Calculated properties

Within HSE06, P replacing O in monoclinic hafnium(IV) oxide (P2_1/c, #14) (O site with 4 Hf ligands, mean bond length 2.20 Å, net spin moment 1 μB when the charge is +4 and 0 μB when it is +3) (remark: it has rearranged away from the named sites; one charge is never the lowest (negative U); such values missed their lab check) is found to have a PL FWHM (0 K, electron capture, initial charge +4) of 0.49 eV.